Simulation summary

- amorphous Ga-Zn oxide (Ga:Zn = 1:2), Zn atom (bonded to 4 O; 3.79 Å from the defect) at interstitial H (charge -1; as a hydroxyl; nearest metals Zn at 2.4 Å, Zn at 2.4 Å, Zn at 2.7 Å, Zn at 2.9 Å and Ga at 3.3 Å): DFT-r2SCAN (remark: not checked against measurements; a learned potential made the glass; metals trap two of the electrons, and in HSE06 such forms are almost never as stable as charge +1; includes a lasting rearrangement of the glass; without the cell's charged background, about 0.2 eV higher per unit of positive charge; with the core hole its sign may differ) initial-state Zn 1s core-level binding energy shift relative to the Zn average in the defect-free film 0.37 eV, initial-state zinc 1s core-electron binding energy minus that of the same atom without the defect 0.03 eV
- amorphous Ga-Zn oxide (Ga:Zn = 1:5), Zn atom (bonded to 4 O; 3.38 Å from the defect) at an O vacancy holding one H (charge +1; as H on metal; the missing O was bonded to 2 Ga and 1 Zn; nearest metals Ga at 1.9 Å, Ga at 2.0 Å, Zn at 2.6 Å, Zn at 3.0 Å and Zn at 3.4 Å): DFT-r2SCAN (remark: not checked against measurements; a learned potential made the glass; without the cell's charged background, about 0.2 eV higher per unit of positive charge; with the core hole its sign may differ) initial-state Zn 1s core-level binding energy shift relative to the Zn average in the defect-free film -0.29 eV, initial-state zinc 1s core-electron binding energy minus that of the same atom without the defect 0.15 eV
- amorphous ternary oxide containing indium and zinc in a mole ratio of 1 to 3, Zn atom (bonded to 4 O; 2.30 Å from the defect) at an O vacancy holding one H (charge -1; as H on metal; the missing O was bonded to 1 In and 3 Zn; nearest metals Zn at 1.3 Å, In at 2.0 Å, Zn at 2.1 Å, Zn at 2.3 Å and Zn at 3.1 Å): DFT-r2SCAN (remark: not checked against measurements; a learned potential made the glass; it may ionize in a larger cell; metals trap two of the electrons, and in HSE06 such forms are almost never as stable as charge +1; without the cell's charged background, about 0.2 eV higher per unit of positive charge; with the core hole its sign may differ) initial-state Zn 1s core-level binding energy shift relative to the Zn average in the defect-free film 0.39 eV, initial-state zinc 1s core-electron binding energy minus that of the same atom without the defect 0.21 eV
- amorphous In-Zn oxide (In:Zn = 1:2), Zn atom (bonded to 4 O; 3.45 Å from the defect) at an O vacancy holding one H (charge +1; as H on metal; the missing O was bonded to 3 In and 2 Zn; nearest metals Zn at 1.9 Å, In at 2.1 Å, In at 2.5 Å, In at 2.7 Å and Zn at 2.7 Å): DFT-r2SCAN (remark: not checked against measurements; a learned potential made the glass; without the cell's charged background, about 0.2 eV higher per unit of positive charge; with the core hole its sign may differ) initial-state Zn 1s core-level binding energy shift relative to the Zn average in the defect-free film 0.17 eV, initial-state zinc 1s core-electron binding energy minus that of the same atom without the defect 0.09 eV